Calculated properties

* HfZrTi4N6 in P-1, neutral O interstitial defect, 24-atom supercell, referenced to the pure elements: r²SCAN+D3(BJ)-ATM (remark: doubtful: it includes the strain energy of another functional's geometry) E_f 1.00 eV
* RbNaF2 in R-3m, neutral Na self-interstitial, 28-atom supercell, referenced to the pure elements: r2SCAN E_f 2.64 eV
* InAlSb2 in P-4m2, neutral In on the Al site, in-plane strain: +1% biaxial, plane: (001), cell size: 32 atoms, μi = μi(pure element): PET-OMat-S (machine-learned potential) E_f 0.07 eV
* GaAl3B2N6 in Cm, neutral B monovacancy (site 2 of 2), 36-atom supercell, referenced to the pure elements: PBE (remark: doubtful: it includes the strain energy of another functional's geometry) E_f 6.97 eV
* GaAl2N3 in P3m1, neutral Al on the Ga site, +2% equibiaxial strain in (0001) ∥ cubic {111}, supercell size: 24 atoms, pure elemental reservoirs: LDA (remark: doubtful: it includes the strain energy of another functional's geometry) E_f -1.71 eV
* R-phase BiFeO3, neutral Bi monovacancy, 30-atom supercell, referenced to the pure elements: optB88-vdW (remark: doubtful: it includes the strain energy of another functional's geometry) E_f 3.69 eV
* vacancy-ordered double perovskite Cs2HfI6, neutral Cs monovacancy, 36-atom supercell, referenced to the pure elements: revPBE (remark: doubtful: it includes the strain energy of another functional's geometry) E_f 4.37 eV
* 3R-CaSi2 in R-3m, neutral Si vacancy, 48-atom cell, Si-rich: PBE+D3(BJ) (remark: doubtful: it includes the strain energy of another functional's geometry) E_f 2.73 eV
* Cd2SeTe in P3m1, neutral Cd monovacancy (next to 3 Se and 1 Te), 36-atom supercell, referenced to the pure elements: PET-MAD-S 1.6 (machine-learned potential) E_f 2.77 eV
* WMo3S7Se in P3m1, neutral Mo-on-W antisite, 48-atom cell, from the pure elements: optB88-vdW (remark: doubtful: it includes the strain energy of another functional's geometry) E_f -0.10 eV
* SiTe2, neutral Te monovacancy in a sheet, Te-rich environment, 36 atoms per supercell: PBE (remark: doubtful) E_f 0.22 eV
* TaNbN2 in P-6m2, neutral Ta monovacancy, 36-atom supercell, referenced to the pure elements: PET-MAD-S 1.6 (machine-learned potential) E_f 0.95 eV
* WMoGeSi3 in Amm2, neutral Ge monovacancy, 36-atom supercell, referenced to the pure elements: PET-OMat-S (machine-learned potential) E_f 1.46 eV
* Mg4P2Se in P4/mmm, neutral Se self-interstitial, 28-atom supercell, referenced to the pure elements: PBE E_f -2.53 eV
* Ge3Si3N8 in Pm, neutral Ge vacancy (site 2 of 3), 28-atom cell, from the pure elements: PET-OMat-S (machine-learned potential) E_f 8.77 eV
* CdZn5S3Se3 in P3m1, neutral S-on-Se antisite (next to 3 Cd and 1 Zn), 36-atom cell, from the pure elements: PBEsol E_f -0.36 eV
* wurtzite MgO in P63mc, neutral Mg self-interstitial, Mg-rich environment, 36 atoms per supercell: PBEsol E_f 4.62 eV
* AlB2-type HfB2, neutral Hf monovacancy, B-rich environment, 24 atoms per supercell: SevenNet-l3i5 (machine-learned potential) E_f 1.11 eV
* Zr4Al2CO in P-3m1, neutral Al monovacancy, 32-atom supercell, referenced to the pure elements: MACE-MPA-0 (machine-learned potential) E_f 2.12 eV
* SbFeO3 in R3c, neutral Sb monovacancy, 30-atom supercell, referenced to the pure elements: PBE (remark: doubtful: it includes the strain energy of another functional's geometry) E_f 2.69 eV
* Sc2O2Se in I4/mmm, neutral O vacancy, 25-atom cell, from the pure elements: PBE (remark: doubtful: it includes the strain energy of another functional's geometry) E_f 5.37 eV
* HgZnTe2 in P63mc, neutral Zn on the Hg site, 32-atom supercell, referenced to the pure elements: r²SCAN+SOC (remark: doubtful: it includes the strain energy of another functional's geometry) E_f -0.67 eV
* Pb2HfZrO6 in R3m, neutral Hf on the Pb site (site 1 of 2), 30-atom supercell, referenced to the pure elements: revPBE (remark: doubtful: it includes the strain energy of another functional's geometry) E_f 0.63 eV
* Ga3PSb2 in P3m1, neutral P monovacancy, 24-atom supercell, referenced to the pure elements: PET-MAD-S 1.6 (machine-learned potential) E_f 2.63 eV
* Mo2S3Se in P3m1, neutral S vacancy (site 2 of 3), 24-atom cell, from the pure elements: PBE+D3(BJ) E_f 3.42 eV
* Ge3Si7 in Imm2, neutral Si on the Ge site (site 1 of 2), Si-rich environment, 30 atoms per supercell: SevenNet-0 (machine-learned potential) E_f 0.01 eV
* LuRu2Si2 in I4/mmm, neutral Ru on the Lu site, 25-atom supercell, referenced to the pure elements: LDA (remark: doubtful: it includes the strain energy of another functional's geometry) E_f 4.68 eV
* InGa2P3 in Cm, neutral Ga monovacancy, 30-atom supercell, referenced to the pure elements: PBE (remark: doubtful: it includes the strain energy of another functional's geometry) E_f 4.03 eV
* PdNi3Ge2Si2 in Pm, neutral Si monovacancy (6-fold site), 32-atom supercell, referenced to the pure elements: r2SCAN (remark: doubtful: it includes the strain energy of another functional's geometry) E_f 1.61 eV
* Al2SeS in Pmn21, neutral Se on the S site, 32-atom supercell, referenced to the pure elements: PBEsol+D3(BJ) (remark: doubtful: it includes the strain energy of another functional's geometry) E_f 0.61 eV
* Zr3Ta2C5 in C2/m, neutral C monovacancy (site 2 of 3), 30-atom supercell, referenced to the pure elements: PBE E_f 0.55 eV
* TaW3GeSi7 in Cm, neutral W monovacancy (site 1 of 3), 36-atom supercell, referenced to the pure elements: r²SCAN+SOC (remark: doubtful: it includes the strain energy of another functional's geometry) E_f 3.70 eV